First-principles data

We ran r2SCAN+U, of the electrons alone, at long wavelengths on monoclinic Y2MoO6 and found that its birefringence is 0.077 and its refractive index is 2.088.